Computed values

With r2SCAN meta-GGA, we obtain for RbPbSbBr₅Cl (space group #1) (remark: doubtful) a hole mass (harmonic mean over directions) of 3.136 m_e.